DFT results

formula, symmetry, theory, remark, harmonic mean of the directional hole effective masses [m_0]
HfO2, Pbcn, MS-PBEl, doubtful, 3.473